Computed values

- CoNi₃Ga₄Ge₄ (I4̄2m), uniaxial [110] strain of -1.2%: hybrid DFT (HSE06) D(E) averaged from about 0.4 eV below to about 0.4 eV above E_F 0.306 states/eV per atom, strain energy per atom 0.976 meV per atom, axial stress under uniaxial loading (tensile positive) -1.936 GPa
- ordered Al₂Se₀.₅S₂.₅ (Cm): PET-MAD-S 1.6+D3(BJ) (machine-learned potential) ΔH_f -1.26 eV per atom
- KPdO6Br (P312): mBEEF atomic volume 14.6 A^3/atom
- MgBeGe₂P₄ (I4̄): hybrid DFT (HSE06) unit-cell edge length a 5.419 Å, lattice constant c 10.71 Å, ρ_calc 3.195 g cm⁻³, average nearest-neighbor distance 2.277 Å, smallest first-neighbour distance of phosphorus 2.214 Å, maximum first-shell bond length around phosphorus 2.473 Å
- GeSi5C2 (Amm2), at 4.5 GPa: DFT-PBEsol (remark: without LO-TO splitting) highest Γ-point phonon frequency 692 cm⁻¹
- ZrAgSn (I4mm): OFR2 atomic volume 20.6 A^3/atom
- Sr3Sc2O6 (I4/mmm): optPBE-vdW calculated energy gap 2.63 eV
- Cd₃ZnSTe₃ (P3m1): LC-ωPBE calculated min. direct gap 5.687 eV